Calculated properties

Crystal & Symmetry & Theory & Remark & Energy relative to the I-4m2 order [meV/atom] \\
\hline
GeSc$_{2}$Te$_{4}$ & No. 66 & PBEsol & doubtful: it includes the strain energy of another functional's geometry & 13.14 \\
In3P2As & C222 & HSE06 & doubtful: it includes the strain energy of another functional's geometry & -0.354 \\
HfSnS4 & C2/c & SCAN & doubtful: it includes the strain energy of another functional's geometry & -18.00 \\
Ga$_{3}$As$_{2}$Sb & No. 20 & RPBE+D3 & doubtful: it includes the strain energy of another functional's geometry & -6.234 \\
InGa$_{2}$As$_{3}$ & No. 20 & MACE-MPA-0+D3(BJ) (machine-learned potential) & - & -1.914 \\
Al2BP3 & C222 & r2SCAN & doubtful: it includes the strain energy of another functional's geometry & -36.91 \\
In$_{2}$AlSb$_{3}$ & No. 20 & r2SCAN+D4 & doubtful: it includes the strain energy of another functional's geometry & -5.744 \\